DFT results

crystal, space group, system, theory, remark, result, expt.
HfTaTi₂O₈, "C2/m, monoclinic", -, PBEsol+DMFT, -, largest lasting moment of a d shell in the paramagnet 0.401 μB; largest instantaneous moment of a d shell 1.228 μB; mass enhancement of the quasiparticles 1.606, -
Cs₂NaZnF₆, "Fm3̄m, cubic", "ε_biax = +1% in the (111) plane, all other strains zero", HSE, -, theoretical band gap 0.00 eV, -
GdAgOSe, "P4/nmm, tetragonal", -, HSE, -, hole mass (harmonic mean over directions) 0.491 m_e; largest spin moment on one atom 6.938 μB, -
Pb₂ZnSnTe₄, "P4/mmm, tetragonal", -, HSE, doubtful: it includes the strain energy of another functional's geometry, formation energy -0.30 eV/atom, -
SnIn2Se4, R-3m, R-3m order with 20% unlike pairs, r2SCAN+rVV10, -, density 6.117 g/cm³; mean distance to the nearest neighbour 2.743 Å; lattice constant a 4.001 Å; lattice constant c 78.05 Å, -
Y₂Fe₃Al, "R3̄m, rhombohedral", -, PET-OMat-S (machine-learned potential), -, formation energy -0.17 eV/atom, -
RhCo₆Pt, "P6̄m2, hexagonal", -, LDA, -, net magnetic moment 1.38 μB/atom, -
TiP-type HfAs, "P6₃/mmc, hexagonal", (0001) plane strained biaxially by +2%, r²SCAN, -, lattice constant a 3.863 Å; lattice constant c 12.44 Å; density 10.47 g/cm³; mean distance to the nearest neighbour 2.690 Å; shortest distance from As to its first shell of neighbours 2.661 Å; longest distance from As to its first shell of neighbours 2.780 Å, "unstrained HfAs (TiAs type, P63/mmc): a = 3.765, c = 12.68 Å (298 K)"
Mn₆BSi₂, "P6̄2m, hexagonal", ferromagnetic (0001) planes stacked antiferromagnetically, GGA-PBEsol, -, theoretical band gap 0.00 eV, -
Mn₅Ga₂Ge, "I4̄m2, tetragonal", -, PET-OMat-S (machine-learned potential), not the ground state, shear modulus (Hill average) 81.09 GPa; Young's modulus (Hill average) 204.3 GPa; highest zone-centre vibration of the computed cell 288.0 cm⁻¹; Poisson's ratio (Hill average) 0.260; longitudinal speed of sound in a polycrystal 5.593 km/s; transverse speed of sound in a polycrystal 3.186 km/s, -
TaNb2Ru8Co, Cm, -1% biaxial strain in the (001) plane, r²SCAN, -, lattice constant a 9.334 Å; lattice constant b 5.396 Å; lattice constant c 6.713 Å; density 12.12 g/cm³; mean distance to the nearest neighbour 2.683 Å; shortest distance from Ru to its first shell of neighbours 2.669 Å, -
LaY₂O₄I, "P4/mmm, tetragonal", -, BEEF-vdW, -, formation energy -3.26 eV/atom, -